transition state of the gas-phase reaction Ru(C2H5)Cp(CO)2 + SiH3OH → Ru(OSiH3)Cp(CO)2 + C2H6, singlet path, step 1 of 2; second reactant: a molecular model of a lone silanol, in its smallest model; surface modeled: silica; ωB97X-D3(BJ); H-C distance (bond that the reaction forms): 1.24 Å; H-C Mayer bond order (bond that the reaction forms): 0.55
transition state for the gas-phase protolysis reaction SiCl₃CH₃ + HCl → SiCl₄ + CH₄, singlet path; ωB97X-D3(BJ); H-C distance (forming bond): 1.26 Å; H-C Mayer bond order (forming bond): 0.46